Relaxed structures from a DFT study of these cases:
- a Ga vacancy with added H near the interface of Al2O3 on GaN(0001)
- a Ga vacancy near the interface of Al2O3 on GaN(0001)

They can include metastable forms and reference structures, such as a clean host or a free molecule. Learned potentials proposed many of the starting structures, and made any amorphous part.

A periodic cell (Al52Ga74H5N75O79, charge -2), relaxed in r2SCAN:
285
Lattice="11.4785 0 0 -0.4415 11.47 0 -0.3313 -0.3754 23.6772" pbc="T T T"
N 7.866 5.497 0.033
N 0.794 10.092 0.027
N 8.744 2.456 0.098
N 2.528 4.006 0.088
N 10.957 4.789 0.106
N 6.968 8.555 0.14
N 6.542 0.177 0.218
N 0.34 1.691 0.177
N 4.753 6.264 0.152
N 1.69 7.065 0.238
N 3.912 9.369 0.181
N 10.05 7.833 0.278
N 9.153 10.888 0.271
Ga 5.162 1.485 0.674
Ga 2.161 2.194 0.703
Ga 7.36 3.737 0.67
Ga 2.547 10.628 0.738
Ga 8.303 0.735 0.841
Ga 10.478 3.014 0.756
Ga 4.316 4.474 0.75
Ga 1.224 5.248 0.794
Ga 9.583 6.006 0.794
Ga 6.558 6.752 0.764
Ga 3.489 7.575 0.806
Ga 0.346 8.361 0.822
Ga 5.676 9.832 0.817
Ga 10.966 11.341 0.784
Ga 8.69 9.082 0.876
N 5.191 1.454 2.656
N 2.116 2.214 2.665
N 10.506 2.984 2.704
N 7.4 3.738 2.664
N 4.312 4.502 2.707
N 1.232 5.276 2.731
N 9.617 6.025 2.738
N 6.534 6.798 2.718
N 3.443 7.573 2.74
N 5.656 9.868 2.748
N 2.546 10.635 2.697
N 10.957 11.388 2.722
N 8.29 0.705 2.763
N 0.36 8.343 2.751
N 8.727 9.101 2.792
Ga 3.436 0.95 3.341
Ga 5.645 3.228 3.336
Ga 6.513 0.197 3.367
Ga 0.357 1.711 3.354
Ga 8.732 2.496 3.367
Ga 2.552 3.99 3.36
Ga 10.947 4.76 3.381
Ga 7.844 5.511 3.355
Ga 4.767 6.286 3.358
Ga 1.678 7.058 3.389
Ga 10.064 7.814 3.383
Ga 6.961 8.58 3.401
Ga 3.876 9.369 3.364
Ga 0.799 10.126 3.394
Ga 9.183 10.896 3.389
N 6.522 0.201 5.308
N 3.43 0.961 5.289
N 0.354 1.717 5.301
N 8.746 2.488 5.315
N 5.647 3.244 5.288
N 2.546 4.003 5.311
N 10.95 4.764 5.322
N 7.851 5.533 5.296
N 4.764 6.308 5.303
N 1.67 7.062 5.326
N 10.066 7.825 5.318
N 6.969 8.604 5.332
N 3.875 9.374 5.303
N 0.79 10.129 5.324
N 9.187 10.902 5.323
Ga 4.318 4.52 5.935
Ga -0.085 -0.061 5.986
Ga 8.295 0.698 5.966
Ga 5.19 1.466 5.957
Ga 2.108 2.221 5.982
Ga 10.515 2.982 5.984
Ga 7.413 3.757 5.955
Ga 1.228 5.281 5.987
Ga 9.617 6.041 5.96
Ga 6.538 6.814 5.955
Ga 3.437 7.59 5.951
Ga 0.345 8.346 5.987
Ga 8.752 9.111 5.97
Ga 5.639 9.887 5.964
Ga 2.554 10.651 5.968
N -0.079 -0.055 7.913
N 8.295 0.696 7.909
N 5.182 1.48 7.893
N 2.102 2.233 7.933
N 10.524 2.976 7.933
N 7.418 3.764 7.893
N 4.314 4.54 7.872
N 1.221 5.291 7.944
N 9.613 6.032 7.883
N 6.548 6.837 7.888
N 3.433 7.604 7.888
N 0.348 8.351 7.913
N 8.768 9.123 7.894
N 5.639 9.906 7.9
N 2.56 10.666 7.889
Ga 8.742 2.478 8.543
Ga 5.64 3.263 8.512
Ga 4.773 6.335 8.497
Ga 6.996 8.644 8.523
Ga 3.863 9.398 8.548
Ga 6.516 0.228 8.563
Ga 3.425 0.958 8.6
Ga 0.354 1.688 8.644
Ga 2.566 4.014 8.56
Ga 10.906 4.779 8.579
Ga 7.859 5.556 8.566
Ga 1.666 7.103 8.55
Ga 10.071 7.808 8.618
Ga 0.802 10.129 8.627
Ga 9.208 10.898 8.574
N 5.634 3.295 10.431
N 4.779 6.367 10.414
N 6.983 8.702 10.442
N 6.497 0.282 10.51
N 3.43 1.006 10.546
N 8.739 2.479 10.477
N 2.586 4.043 10.519
N 10.872 4.772 10.543
N 7.799 5.534 10.514
N 1.736 7.051 10.518
N 9.966 7.731 10.471
N 3.862 9.423 10.486
N 0.868 10.191 10.479
N 9.227 10.91 10.514
N 0.346 1.695 10.627
H 1.029 7.736 10.823
Ga 1.189 5.277 11.034
Ga 10.477 2.966 11.134
Ga 7.395 3.746 11.058
Ga 4.377 4.602 11.068
Ga 6.532 6.901 11.057
Ga 3.495 7.644 11.107
Ga 8.838 9.094 11.05
Ga 5.646 9.946 11.051
Ga 8.306 0.681 11.164
Ga 5.159 1.566 11.179
Ga 2.119 2.263 11.211
Ga 9.543 6.09 11.247
Ga 2.509 10.665 11.192
Ga -0.455 11.242 11.247
H 8.326 0.669 12.701
O 6.604 7.379 12.836
O 7.327 3.401 12.893
O 4.77 4.8 12.912
O 1.064 5.113 12.865
O 3.873 7.488 12.907
O 9.059 8.995 12.911
O 5.37 9.96 12.876
O 4.83 1.99 12.952
O 1.84 2.558 13.068
O 10.383 3.041 13.077
O 9.014 6.11 13.125
O -0.211 10.79 13.099
O 2.599 10.936 13.098
Al 5.621 3.353 13.742
Al 8.174 7.676 13.661
O 0.205 7.935 13.666
Al 0.475 3.654 13.807
Al 5.313 8.339 13.803
Al 8.737 2.896 13.876
Al 10.588 9.285 13.899
Al 4.196 10.831 13.905
Al 3.998 6.046 13.951
Al 0.81 6.418 14.039
Al 1.616 -0.183 14.307
Al 2.819 2.535 14.563
O 8.644 1.327 14.758
O 2.421 6.161 14.832
O -0.344 5.211 14.851
Al 9.275 5.707 14.902
O 6.951 8.606 14.872
O 5.495 0.435 15
O 4.114 3.707 15.018
O 4.238 9.378 14.959
O 0.363 0.95 15.068
O 5.085 6.842 15.062
O 8.952 3.981 15.213
O 9.427 7.535 15.155
O 9.498 10.216 15.202
Al 10.146 0.489 15.343
O 2.993 0.91 15.266
O 6.608 2.955 15.25
O 1.332 3.252 15.418
O 0.942 9.971 15.43
Al 6.995 1.145 15.566
O 7.468 5.87 15.736
Al 7.997 9.602 15.924
Al 6.493 7.302 16.131
Al 7.445 4.168 16.336
Al 4.457 0.842 16.475
O 7.268 11.066 16.521
Al 0.612 1.953 16.617
Al -0.207 4.968 16.625
Al 2.383 6.442 16.572
Al 4.024 9.122 16.64
Al 4.364 3.978 16.755
O 10.337 1.306 16.89
O 2.539 8.174 16.912
Al 1.019 9.219 16.937
O 9.713 5.783 17.02
O 0.753 6.298 17.05
Al 9.589 7.571 17.007
O 7.955 8.293 17.142
O 6.128 1.389 17.193
O 3.831 2.386 17.298
O 5.928 4.48 17.437
O 5.295 8.033 17.351
O 10.813 8.826 17.422
O 3.933 10.732 17.436
O -0.129 3.463 17.535
O 3.273 5.218 17.48
O 8.498 3.756 17.81
Al 7.153 0.328 18.044
Al 9.594 2.412 18.022
O 1.504 1.39 18.12
O 1.589 9.873 18.551
Al 9.059 5.314 18.709
O 8.484 1.15 18.758
Al 3.29 2.319 18.966
O 9.702 7.217 19.039
Al 5.064 7.662 19.063
Al 10.268 9.245 19.099
Al 1.517 -0.011 19.23
Al 5.89 4.623 19.245
O 5.896 10.756 19.216
O 2.11 3.665 19.348
Al 4.069 10.641 19.328
O -0.632 10.976 19.305
Al 0.292 3.423 19.405
Al 2.928 5.302 19.389
O 8.686 10.089 19.357
O 10.557 2.143 19.541
O 10.696 4.919 19.505
O 4.652 6.005 19.485
O 1.692 6.63 19.518
O 3.752 8.798 19.454
O 3.394 0.61 19.608
Al 9.849 0.451 19.667
O 4.786 3.265 19.704
O 7.541 5.191 19.726
Al 1.948 8.432 19.671
Al -0.182 6.643 19.805
Al 7.107 9.656 19.837
O 6.497 8.064 19.936
O 0.121 8.487 20.088
O 1.565 -0.261 21.152
O 6.725 2.074 21.348
O 0.537 3.584 21.33
O 3.043 5.109 21.317
O 3.978 10.627 21.321
O 9.308 0.606 21.406
O 5.813 4.759 21.535
O 2.038 8.664 21.486
O 3.397 2.276 21.573
Al 5.232 2.927 21.567
O 8.961 3.843 21.584
O 10.801 6.313 21.563
O 7.23 9.748 21.614
Al 3.165 0.454 21.676
Al 7.609 5.123 21.657
O 8.026 6.914 21.728
O 10.023 9.257 21.74
O 4.831 7.642 21.753
Al 0.468 9.594 21.756
Al 8.348 2.118 21.884
Al 2.231 3.627 21.884
Al 10.61 4.513 21.892
Al 6.632 8.06 21.88
Al 4.481 5.891 21.961
Al 3.671 9.009 22.002
Al 9.638 7.518 22.128
Al 8.751 10.461 22.131
H -0.006 1.298 22.832
H 6.242 -0.223 22.874
H 1.352 6.715 22.895
N 5.261 2.866 23.648
N 3.095 0.511 23.651

A periodic cell (Al52Ga74H5N75O79, charge -2), relaxed in r2SCAN:
285
Lattice="11.4785 0 0 -0.4415 11.47 0 -0.3313 -0.3754 23.6772" pbc="T T T"
N 7.864 5.499 0.032
N 0.796 10.09 0.024
N 8.742 2.46 0.101
N 2.527 4.008 0.076
N 10.956 4.788 0.116
N 6.965 8.557 0.143
N 6.54 0.176 0.222
N 0.338 1.692 0.18
N 4.751 6.267 0.162
N 1.687 7.064 0.24
N 3.91 9.367 0.185
N 10.047 7.836 0.278
N 9.156 10.893 0.271
Ga 5.16 1.488 0.677
Ga 2.16 2.197 0.703
Ga 7.356 3.741 0.678
Ga 2.546 10.629 0.744
Ga 8.301 0.736 0.847
Ga 10.475 3.013 0.769
Ga 4.313 4.471 0.754
Ga 1.226 5.246 0.801
Ga 9.578 6.008 0.802
Ga 6.557 6.753 0.775
Ga 3.483 7.575 0.818
Ga 0.344 8.359 0.827
Ga 5.673 9.832 0.828
Ga 10.968 11.341 0.793
Ga 8.687 9.086 0.881
N 5.184 1.45 2.657
N 2.11 2.209 2.664
N 10.498 2.978 2.711
N 7.392 3.735 2.668
N 4.305 4.496 2.708
N 1.226 5.269 2.734
N 9.609 6.021 2.743
N 6.527 6.793 2.725
N 3.436 7.567 2.746
N 2.539 10.628 2.699
N 10.951 11.381 2.726
N 8.283 0.7 2.766
N 0.352 8.335 2.752
N 8.72 9.096 2.795
N 5.649 9.862 2.754
Ga 3.429 0.943 3.346
Ga 5.637 3.223 3.343
Ga 6.505 0.192 3.374
Ga 0.351 1.705 3.361
Ga 8.723 2.491 3.377
Ga 2.545 3.984 3.37
Ga 10.94 4.756 3.391
Ga 7.837 5.506 3.369
Ga 4.759 6.279 3.37
Ga 1.67 7.051 3.399
Ga 10.058 7.81 3.395
Ga 6.954 8.574 3.412
Ga 3.868 9.361 3.375
Ga 0.792 10.116 3.403
Ga 9.174 10.891 3.397
N 6.509 0.189 5.313
N 3.419 0.947 5.291
N 0.341 1.704 5.304
N 8.73 2.477 5.323
N 5.636 3.232 5.293
N 2.534 3.991 5.317
N 10.938 4.755 5.328
N 7.839 5.522 5.308
N 4.752 6.296 5.311
N 1.657 7.048 5.328
N 10.056 7.814 5.327
N 6.958 8.594 5.341
N 3.865 9.359 5.31
N 0.777 10.111 5.329
N 9.171 10.89 5.328
Ga 4.306 4.508 5.946
Ga 11.38 -0.079 5.988
Ga 8.28 0.686 5.977
Ga 5.178 1.454 5.962
Ga 2.096 2.207 5.986
Ga 10.502 2.973 5.988
Ga 7.398 3.746 5.97
Ga 1.217 5.274 6.008
Ga 9.607 6.031 5.977
Ga 6.523 6.803 5.969
Ga 3.417 7.574 5.973
Ga 0.339 8.325 6.012
Ga 8.741 9.098 5.984
Ga 5.626 9.875 5.976
Ga 2.54 10.633 5.973
N -0.103 -0.081 7.91
N 8.273 0.68 7.92
N 5.166 1.463 7.898
N 2.086 2.203 7.934
N 10.502 2.96 7.934
N 7.396 3.748 7.91
N 4.303 4.52 7.881
N 9.599 6.018 7.9
N 6.533 6.824 7.9
N 3.41 7.583 7.898
N 0.337 8.322 7.931
N 8.752 9.105 7.906
N 5.624 9.895 7.911
N 2.54 10.636 7.89
N 1.203 5.27 7.951
Ga 5.618 3.242 8.529
Ga 4.749 6.323 8.51
Ga 6.98 8.631 8.538
Ga 6.494 0.214 8.582
Ga 3.411 0.922 8.591
Ga 0.328 1.662 8.628
Ga 8.725 2.461 8.551
Ga 2.548 3.994 8.559
Ga 10.899 4.762 8.587
Ga 7.844 5.544 8.577
Ga 10.068 7.798 8.641
Ga 3.846 9.366 8.551
Ga 0.779 10.098 8.633
Ga 9.186 10.881 8.581
Ga 1.645 7.085 8.678
N 4.795 6.335 10.422
N 6.463 0.275 10.538
N 3.422 0.936 10.537
N 8.719 2.458 10.487
N 5.612 3.257 10.462
N 2.588 3.953 10.511
N 7.79 5.511 10.531
N 9.916 7.726 10.491
N 6.957 8.698 10.46
N 3.846 9.378 10.484
N 0.83 10.201 10.478
N 9.19 10.898 10.524
N 0.303 1.663 10.603
N 10.866 4.749 10.558
N 1.751 6.968 10.566
Ga 1.218 5.252 11.005
Ga 2.092 2.185 11.134
Ga 10.463 2.948 11.123
Ga 7.377 3.723 11.055
Ga 4.35 4.584 11.057
Ga 6.517 6.888 11.055
Ga 3.432 7.586 11.09
Ga 8.806 9.092 11.072
Ga 5.603 9.93 11.063
Ga 8.277 0.667 11.182
Ga 5.105 1.545 11.199
Ga 9.538 6.069 11.228
Ga 2.489 10.593 11.173
Ga -0.496 11.219 11.251
H 0.394 7.921 12.345
H 8.303 0.647 12.72
O 6.576 7.385 12.838
O 7.306 3.348 12.891
O 4.787 4.807 12.911
O 1.112 4.935 12.858
O 3.882 7.516 12.907
O 9.063 8.986 12.942
O 5.331 10.001 12.893
O 4.656 2.034 13.022
O 1.842 2.334 12.996
O 10.407 2.966 13.093
O 9.016 6.134 13.142
O -0.261 10.703 13.102
O 2.561 10.835 13.087
O 0.214 7.782 13.302
Al 8.138 7.677 13.634
Al 0.576 3.444 13.744
Al 5.621 3.369 13.759
Al 5.294 8.381 13.79
Al 8.746 2.898 13.88
Al 4.036 6.074 13.918
Al 0.859 6.26 13.966
Al 10.544 9.235 14.045
Al 4.147 10.868 13.953
Al 3.027 2.344 14.342
Al 1.132 11.133 14.262
O 8.669 1.339 14.776
O 2.44 6.172 14.785
O -0.314 5.256 14.874
Al 9.337 5.742 14.889
O 6.965 8.615 14.863
O 5.559 0.462 14.989
O 4.147 3.642 14.999
O 4.252 9.406 14.989
O 5.081 6.848 15.083
O 9.631 7.627 15.124
O 3.099 0.737 15.204
O 0.443 0.785 15.157
O 6.649 2.979 15.247
O 8.969 4.022 15.184
O 0.729 9.645 15.244
O 9.453 10.254 15.241
O 1.44 3.114 15.306
Al 10.174 0.509 15.359
Al 7.033 1.175 15.582
O 7.53 5.938 15.695
Al 7.963 9.637 15.935
Al 6.5 7.318 16.123
Al 7.47 4.218 16.3
Al 4.509 0.84 16.481
Al 2.427 6.482 16.524
Al 0.693 1.987 16.585
Al -0.172 5.078 16.648
O 7.251 11.084 16.557
Al 4.347 3.964 16.722
Al 4.073 9.152 16.671
O 10.375 1.446 16.832
O 2.591 8.209 16.868
Al 0.984 9.109 16.886
O 9.727 5.84 17.013
O 0.763 6.481 16.957
Al 9.614 7.622 17.002
O 7.971 8.291 17.106
O 6.153 1.433 17.204
O 3.835 2.368 17.283
O 5.925 4.514 17.387
O 3.243 5.215 17.44
O 5.333 8.055 17.362
O 10.782 8.887 17.448
O 0.024 3.558 17.497
O 3.987 10.754 17.463
O 8.52 3.812 17.784
Al 9.588 2.454 18.006
Al 7.156 0.363 18.068
O 1.534 1.398 18.113
O 1.57 9.861 18.477
O 8.512 1.183 18.737
Al 9.064 5.364 18.707
Al 3.295 2.314 18.954
O 9.701 7.247 19.054
Al 5.077 7.676 19.069
Al 10.265 9.28 19.127
Al 1.534 -0.02 19.2
Al 5.894 4.633 19.203
O 5.915 10.801 19.255
O -0.625 11.011 19.305
Al 0.319 3.47 19.373
O 2.14 3.675 19.356
Al 2.937 5.317 19.376
O 4.656 6.013 19.44
O 3.758 8.818 19.43
O 8.685 10.126 19.361
Al 4.099 10.659 19.354
O 10.577 2.195 19.495
O 10.715 4.961 19.456
O 1.69 6.644 19.485
O 3.404 0.606 19.607
Al 1.955 8.451 19.65
Al 9.87 0.498 19.668
O 4.805 3.272 19.681
O 7.537 5.208 19.711
Al -0.182 6.67 19.82
O 6.505 8.093 19.94
Al 7.117 9.686 19.86
O 0.133 8.51 20.088
O 1.583 -0.275 21.134
O 6.734 2.088 21.336
O 0.539 3.619 21.31
O 3.05 5.131 21.306
O 3.988 10.627 21.327
O 9.324 0.633 21.401
O 5.809 4.771 21.534
O 2.052 8.66 21.472
O 3.405 2.285 21.558
Al 5.238 2.94 21.557
O 8.966 3.858 21.575
O 10.796 6.319 21.562
O 7.24 9.761 21.631
Al 3.169 0.459 21.676
Al 7.604 5.131 21.656
O 8.024 6.921 21.724
O 4.834 7.644 21.742
O 10.024 9.264 21.726
Al 0.482 9.593 21.758
Al 8.349 2.135 21.894
Al 2.237 3.64 21.868
Al 10.614 4.519 21.913
Al 6.635 8.071 21.89
Al 4.481 5.897 21.98
Al 3.674 9.009 22.013
Al 9.633 7.526 22.131
Al 8.765 10.481 22.133
H -0.013 1.298 22.836
H 6.241 -0.228 22.879
H 1.354 6.713 22.898
N 3.093 0.512 23.647
N 5.261 2.868 23.643

A periodic cell (Al52Ga74H5N75O79, charge -1, net moment 1 μB), relaxed in r2SCAN:
285
Lattice="11.4785 0 0 -0.4415 11.47 0 -0.3313 -0.3754 23.6772" pbc="T T T"
N 7.863 5.499 0.037
N 0.793 10.093 0.031
N 8.742 2.459 0.103
N 2.527 4.007 0.087
N 10.955 4.79 0.111
N 6.965 8.557 0.144
N 6.541 0.178 0.223
N 0.338 1.692 0.182
N 4.751 6.266 0.156
N 1.687 7.067 0.242
N 3.907 9.37 0.183
N 10.047 7.835 0.285
N 9.152 10.889 0.279
Ga 5.16 1.487 0.672
Ga 2.16 2.196 0.701
Ga 7.358 3.739 0.67
Ga 4.314 4.475 0.75
Ga 2.545 10.63 0.739
Ga 8.301 0.737 0.844
Ga 10.477 3.015 0.758
Ga 1.223 5.249 0.793
Ga 9.58 6.007 0.795
Ga 6.555 6.753 0.764
Ga 3.486 7.577 0.807
Ga 0.344 8.363 0.824
Ga 5.672 9.834 0.817
Ga 10.965 11.343 0.788
Ga 8.686 9.084 0.88
N 5.19 1.455 2.66
N 2.116 2.214 2.667
N 10.506 2.984 2.709
N 7.399 3.739 2.668
N 4.312 4.503 2.708
N 1.232 5.276 2.733
N 9.616 6.026 2.744
N 6.533 6.799 2.722
N 3.443 7.574 2.743
N 2.545 10.636 2.701
N 10.957 11.389 2.73
N 8.29 0.705 2.77
N 0.359 8.344 2.758
N 8.727 9.102 2.8
N 5.654 9.869 2.752
Ga 3.436 0.951 3.339
Ga 5.644 3.229 3.333
Ga 6.512 0.198 3.365
Ga 0.357 1.712 3.353
Ga 8.732 2.498 3.366
Ga 2.553 3.991 3.357
Ga 10.947 4.76 3.378
Ga 7.843 5.511 3.353
Ga 4.767 6.286 3.356
Ga 1.679 7.057 3.386
Ga 10.064 7.814 3.382
Ga 6.958 8.58 3.399
Ga 3.875 9.369 3.362
Ga 0.8 10.126 3.395
Ga 9.183 10.898 3.388
N 6.524 0.2 5.312
N 3.431 0.961 5.294
N 0.355 1.716 5.308
N 8.747 2.489 5.32
N 5.648 3.245 5.291
N 2.547 4.003 5.31
N 10.95 4.763 5.324
N 7.851 5.533 5.301
N 4.765 6.308 5.303
N 1.672 7.06 5.327
N 10.068 7.824 5.327
N 6.969 8.604 5.337
N 3.875 9.376 5.307
N 0.792 10.127 5.335
N 9.19 10.902 5.331
Ga 5.192 1.469 5.95
Ga 4.317 4.522 5.933
Ga -0.083 -0.059 5.98
Ga 8.295 0.701 5.961
Ga 2.111 2.226 5.976
Ga 10.516 2.984 5.98
Ga 7.412 3.757 5.952
Ga 1.23 5.28 5.987
Ga 9.617 6.034 5.951
Ga 6.535 6.812 5.952
Ga 3.439 7.587 5.95
Ga 0.355 8.336 5.976
Ga 8.749 9.112 5.958
Ga 5.639 9.887 5.959
Ga 2.559 10.652 5.961
N -0.069 -0.059 7.928
N 8.302 0.693 7.911
N 5.185 1.479 7.893
N 2.106 2.233 7.933
N 10.526 2.977 7.938
N 7.422 3.763 7.896
N 4.314 4.542 7.873
N 1.218 5.283 7.937
N 9.616 6.032 7.89
N 6.552 6.836 7.891
N 3.439 7.606 7.881
N 0.357 8.341 7.923
N 8.771 9.121 7.899
N 5.641 9.905 7.902
N 2.556 10.664 7.901
Ga 8.745 2.478 8.541
Ga 5.639 3.268 8.506
Ga 4.771 6.336 8.503
Ga 10.081 7.809 8.532
Ga 6.991 8.639 8.512
Ga 3.868 9.383 8.544
Ga 6.519 0.226 8.553
Ga 3.431 0.966 8.586
Ga 0.361 1.701 8.631
Ga 2.567 4.019 8.567
Ga 10.921 4.778 8.584
Ga 7.857 5.552 8.56
Ga 1.689 7.08 8.616
Ga 0.807 10.119 8.555
Ga 9.207 10.902 8.57
N 5.641 3.292 10.427
N 4.806 6.36 10.419
N 9.836 7.703 10.434
N 6.998 8.696 10.442
N 6.498 0.274 10.499
N 3.413 0.977 10.539
N 8.749 2.478 10.478
N 2.595 4.012 10.524
N 7.828 5.549 10.518
N 1.746 7.038 10.503
N 3.864 9.406 10.485
N 0.853 10.164 10.495
N 9.235 10.916 10.519
N 0.361 1.67 10.628
N 10.892 4.766 10.555
H 0.703 9.202 10.826
Ga 1.229 5.328 11.032
Ga 10.489 2.96 11.142
Ga 7.398 3.744 11.057
Ga 4.376 4.6 11.068
Ga 6.53 6.893 11.077
Ga 3.439 7.606 11.097
Ga 8.774 9.159 11.115
Ga 5.639 9.941 11.051
Ga 8.29 0.698 11.168
Ga 5.163 1.56 11.165
Ga 2.134 2.266 11.228
Ga 2.583 10.667 11.213
Ga -0.056 -0.156 11.293
Ga 9.561 6.001 11.311
H 8.329 0.633 12.701
O 6.646 7.399 12.839
O 4.84 1.958 12.935
O 7.326 3.397 12.884
O 4.769 4.789 12.917
O 1.073 5.068 12.86
O 3.912 7.504 12.889
O 9.116 8.988 12.923
O 5.385 9.98 12.874
O 1.833 2.503 13.081
O 10.381 3.024 13.076
O 9.04 6.106 13.14
O -0.192 10.784 13.075
O 2.602 10.909 13.096
O 0.197 7.891 13.585
Al 5.609 3.333 13.744
Al 8.207 7.688 13.688
Al 0.476 3.637 13.813
Al 5.332 8.352 13.802
Al 8.727 2.899 13.885
Al 4.015 6.068 13.931
Al 4.21 10.848 13.913
Al 0.823 6.393 14.009
Al 10.664 9.274 13.995
Al 1.609 -0.193 14.312
Al 2.807 2.496 14.583
O 8.638 1.322 14.747
O 2.439 6.157 14.805
O -0.327 5.196 14.851
Al 9.298 5.707 14.934
O 6.965 8.618 14.872
O 5.496 0.454 15.01
O 4.12 3.645 15.015
O 4.255 9.393 14.958
O 0.36 0.917 15.092
O 5.1 6.851 15.053
O 6.625 2.958 15.239
O 8.957 3.982 15.215
O 9.458 7.547 15.16
O 9.483 10.225 15.209
O 2.985 0.851 15.263
O 0.798 9.873 15.334
Al 10.13 0.494 15.359
O 1.333 3.225 15.418
Al 6.999 1.153 15.578
O 7.483 5.882 15.73
Al 7.992 9.616 15.942
Al 6.499 7.308 16.134
Al 7.443 4.176 16.332
Al 4.465 0.841 16.492
Al 2.396 6.458 16.544
O 7.266 11.081 16.536
Al 0.598 1.957 16.631
Al -0.186 4.985 16.632
Al 4.038 9.13 16.641
Al 4.353 3.969 16.749
O 10.318 1.339 16.887
O 2.539 8.199 16.857
Al 0.992 9.195 16.903
O 9.722 5.785 17.007
O 0.758 6.345 17.007
Al 9.584 7.573 17.026
O 7.948 8.29 17.14
O 6.129 1.405 17.202
O 3.816 2.377 17.297
O 5.295 8.032 17.349
O 5.92 4.482 17.421
O 10.791 8.842 17.421
O 3.941 10.735 17.44
O -0.112 3.481 17.539
O 3.262 5.22 17.459
O 8.493 3.771 17.808
Al 9.582 2.427 18.035
Al 7.149 0.344 18.06
O 1.494 1.383 18.113
O 1.567 9.868 18.512
Al 9.057 5.322 18.71
O 8.48 1.165 18.771
Al 3.297 2.322 18.978
O 9.695 7.213 19.026
Al 5.06 7.665 19.064
Al 10.266 9.265 19.1
Al 1.516 -0.015 19.22
Al 5.888 4.626 19.234
O 5.894 10.765 19.225
O 2.114 3.667 19.346
Al 4.073 10.643 19.337
O -0.637 10.989 19.307
Al 0.294 3.434 19.409
Al 2.921 5.309 19.381
O 3.74 8.802 19.436
O 8.68 10.098 19.355
O 10.556 2.156 19.542
O 10.695 4.928 19.498
O 4.646 6.005 19.469
O 1.682 6.636 19.5
O 3.389 0.606 19.602
Al 9.849 0.464 19.677
O 4.793 3.264 19.698
O 7.535 5.197 19.723
Al 1.937 8.439 19.66
Al -0.19 6.65 19.809
Al 7.105 9.663 19.845
O 6.49 8.072 19.937
O 0.112 8.493 20.082
O 1.566 -0.267 21.145
O 0.535 3.596 21.328
O 3.039 5.117 21.312
O 3.974 10.624 21.32
O 9.31 0.611 21.414
O 6.724 2.075 21.352
O 5.808 4.762 21.536
O 2.033 8.662 21.479
O 3.395 2.278 21.564
Al 5.233 2.931 21.566
O 8.958 3.848 21.585
O 10.794 6.318 21.563
O 7.23 9.751 21.621
Al 3.161 0.454 21.675
Al 7.604 5.127 21.655
O 8.022 6.917 21.729
O 10.021 9.259 21.744
O 4.825 7.644 21.75
Al 0.465 9.595 21.759
Al 8.346 2.122 21.889
Al 2.231 3.632 21.881
Al 10.606 4.517 21.897
Al 6.628 8.063 21.883
Al 4.476 5.893 21.965
Al 3.663 9.008 22.005
Al 9.632 7.522 22.135
Al 8.751 10.465 22.138
H -0.01 1.298 22.837
H 6.243 -0.222 22.879
H 1.349 6.719 22.899
N 5.259 2.868 23.65
N 3.094 0.513 23.651
